compound  symmetry  theory  average ħω_LO [meV]
NbRhSn  F-43m  r²SCAN  32
CaAg2GeS4  I222, #23  r²SCAN  24
Hg3BeS4  I-42m, #121  r²SCAN  23
Al4CON2  I-42m, #121  r²SCAN  100
SrAlON  Pca2_1, #29  r²SCAN  56
Ca4Bi2O  I4/mmm, #139  r2SCAN+rVV10 and r2SCAN  25
MgInGaSe4  I-4, #82  r2SCAN+rVV10 and r2SCAN  28
Ca3P4  Fdd2, #43  r²SCAN  33